DFT results

L12 Pt3Ag [Pm-3m], Ir substituting for Pt, 1 in 24 by DFT-PBEsol => density of states within about 0.4 eV of the Fermi level 0.880 states/eV per atom
monoclinic ruthenium dioxide [C2/m, monoclinic], F atom occupying an O lattice site (site 1 of 3), on 1 of 24 sublattice sites by DFT-r2SCAN => density of states within about 0.4 eV of the Fermi level 0.600 states/eV per atom
tetragonal SnCu$_{4}$ [P4/nbm, tetragonal] by DFT-HSE06 => density of states within about 0.4 eV of the Fermi level 0.214 states/eV per atom, highest zone-centre vibration of the computed cell 243.2 cm⁻¹
CrCo2Zn2 [I4/mmm], Mn substituting for Cr, 1 in 5 by DFT-r2SCAN => density of states within about 0.4 eV of the Fermi level 0.677 states/eV per atom
Sr7Bi3O2 [I4/mmm], neutral Bi-on-Sr antisite (site 3 of 3), 24-atom cell by r2SCAN+D4 => density of states within about 0.4 eV of the Fermi level 0.173 states/eV per atom
triclinic SnSbTe$_{3}$ [P-1, triclinic], neutral Sb on the Te site (next to 3 Sb and 3 Sn), calculated in a cell of 30 atoms by OFR2 => density of states within about 0.4 eV of the Fermi level 0.450 states/eV per atom
FeIrO4 [I41md] by DFT (LDA) => density of states within about 0.4 eV of the Fermi level 0.588 states/eV per atom, largest spin moment on one atom 0.890 μB
trigonal InAu$_{3}$Sc$_{2}$ [P-3m1, trigonal], neutral Sc on the In site, calculated in a cell of 36 atoms by r2SCAN+SOC => density of states within about 0.4 eV of the Fermi level 0.496 states/eV per atom